Calculated properties

- YCrO3 (R-3c): SCAN+rVV10 (remark: not the ground state) formation energy per atom -3.28 eV per atom
- GdFe2Si2 (I4/mmm): TM D(E) averaged from about 0.2 eV below to about 0.2 eV above EF 0.907 states/eV per atom, spin polarization near EF 5.36 %, maximum local spin moment 6.802 Bohr magnetons